DFT results

* NbCoAl (P-62m): DFT (r2SCAN) imaginary part of the interband dielectric function at 0.5 eV 24, imaginary part of the interband dielectric function at 0.75 eV 25, imaginary part of the interband dielectric function at 1 eV 32, imaginary part of the interband dielectric function at 1.25 eV 35, imaginary part of the interband dielectric function at 1.5 eV 35, imaginary part of the interband dielectric function at 2 eV 31
* hexagonal Y2PtAs2 (P6_3mc): DFT (r2SCAN) imaginary part of the interband dielectric function at 3 eV 12, imaginary part of the interband dielectric function at 5 eV 9.5
* Sc2MnPdC (P4/mmm): DFT (r2SCAN) imaginary part of the interband dielectric function at 0.5 eV 54, imaginary part of the interband dielectric function at 0.75 eV 35, imaginary part of the interband dielectric function at 1 eV 24, imaginary part of the interband dielectric function at 1.25 eV 16, imaginary part of the interband dielectric function at 1.5 eV 13, imaginary part of the interband dielectric function at 2 eV 9.3
* tetragonal Ca3Mg (P4/mmm): DFT (r2SCAN) imaginary part of the interband dielectric function at 3 eV 3.8, imaginary part of the interband dielectric function at 5 eV 2.8
* Cu4SbP10 (R3m): DFT (r2SCAN) imaginary part of the interband dielectric function at 0.5 eV 11, imaginary part of the interband dielectric function at 0.75 eV 10, imaginary part of the interband dielectric function at 1 eV 7.7, imaginary part of the interband dielectric function at 1.25 eV 11, imaginary part of the interband dielectric function at 1.5 eV 9.8, imaginary part of the interband dielectric function at 2 eV 12
* tetragonal Au2Se (P4/nmm): r2SCAN+rVV10 imaginary part of the interband dielectric function at 0.5 eV 0.01, imaginary part of the interband dielectric function at 0.75 eV 2.2, imaginary part of the interband dielectric function at 1 eV 7.4, imaginary part of the interband dielectric function at 1.25 eV 7.8, imaginary part of the interband dielectric function at 1.5 eV 12, imaginary part of the interband dielectric function at 2 eV 6.6
* Hf2FeCo (P4/mmm): DFT (r2SCAN) imaginary part of the interband dielectric function at 0.5 eV 29, imaginary part of the interband dielectric function at 0.75 eV 16, imaginary part of the interband dielectric function at 1 eV 12, imaginary part of the interband dielectric function at 1.25 eV 13, imaginary part of the interband dielectric function at 1.5 eV 14, imaginary part of the interband dielectric function at 2 eV 18
* LaY2Si4 (Immm): DFT (r2SCAN) imaginary part of the interband dielectric function at 3 eV 13, imaginary part of the interband dielectric function at 5 eV 9.1
* monoclinic BaAu2SbAs (P2_1/m): r2SCAN+rVV10 imaginary part of the interband dielectric function at 0.5 eV 53, imaginary part of the interband dielectric function at 0.75 eV 42, imaginary part of the interband dielectric function at 1 eV 25, imaginary part of the interband dielectric function at 1.25 eV 16, imaginary part of the interband dielectric function at 1.5 eV 11, imaginary part of the interband dielectric function at 2 eV 11
* monoclinic Sr2RhGe2 (C2/m): DFT (r2SCAN) imaginary part of the interband dielectric function at 0.5 eV 20, imaginary part of the interband dielectric function at 0.75 eV 17, imaginary part of the interband dielectric function at 1 eV 20, imaginary part of the interband dielectric function at 1.25 eV 18, imaginary part of the interband dielectric function at 1.5 eV 16, imaginary part of the interband dielectric function at 2 eV 14
* tetragonal BaSrCa2Cu (P4/mmm): DFT (r2SCAN) imaginary part of the interband dielectric function at 3 eV 4.0, imaginary part of the interband dielectric function at 5 eV 2.3
* gamma′-Co3Al: DFT (r2SCAN) imaginary part of the interband dielectric function at 0.5 eV 26, imaginary part of the interband dielectric function at 0.75 eV 62, imaginary part of the interband dielectric function at 1 eV 60, imaginary part of the interband dielectric function at 1.25 eV 37, imaginary part of the interband dielectric function at 1.5 eV 30, imaginary part of the interband dielectric function at 2 eV 15
* monoclinic PtO(PO4) (C2/c): DFT (r2SCAN) imaginary part of the interband dielectric function at 3 eV 5.9, imaginary part of the interband dielectric function at 5 eV 3.5
* Sr2Cu3AuAl4 (P-4m2): DFT (r2SCAN) imaginary part of the interband dielectric function at 0.5 eV 90, imaginary part of the interband dielectric function at 0.75 eV 44, imaginary part of the interband dielectric function at 1 eV 26, imaginary part of the interband dielectric function at 1.25 eV 23, imaginary part of the interband dielectric function at 1.5 eV 18, imaginary part of the interband dielectric function at 2 eV 12
* tetragonal Li2Pd5Sn (I4/mmm): DFT (r2SCAN) imaginary part of the interband dielectric function at 0.5 eV 71, imaginary part of the interband dielectric function at 0.75 eV 65, imaginary part of the interband dielectric function at 1 eV 40, imaginary part of the interband dielectric function at 1.25 eV 27, imaginary part of the interband dielectric function at 1.5 eV 19, imaginary part of the interband dielectric function at 2 eV 18
* Y3Pd12Bi (P4/mmm): DFT (r2SCAN) imaginary part of the interband dielectric function at 0.5 eV 44, imaginary part of the interband dielectric function at 0.75 eV 32, imaginary part of the interband dielectric function at 1 eV 27, imaginary part of the interband dielectric function at 1.25 eV 19, imaginary part of the interband dielectric function at 1.5 eV 19, imaginary part of the interband dielectric function at 2 eV 20